First-principles data

* Zn$_{2}$SeTe (space group R3m), biaxial ε$_{∥}$ = +1.5%, (0001) plane: PET-OMat-S (machine-learned potential) cell volume per atom 27.2 Å^3/atom
* GeSi$_{5}$N$_{8}$ (space group Pm), [010] axis strained uniaxially by -1.5%: GFN1-xTB (tight binding) min. optical phonon freq. at Γ (imag. as negative) 125.1 1/cm
* hafnium trisulfide, two-dimensional (2D) nanosheet, +1.6% in-plane biaxial strain: r²SCAN strain energy 4.688 meV/atom, mean in-plane stress (σ$_{xx}$ + σ$_{yy}$)/2 (negative in compression) 2.084 N/m
* LaMg$_{7}$ (space group P4/mmm), (001) biaxial strain, ε$_{∥}$ = +2%, ε$_{⊥}$ = 0: PBE+SOC electronic density of states at the Fermi level N(E$_{F}$) 0.558 states/eV per atom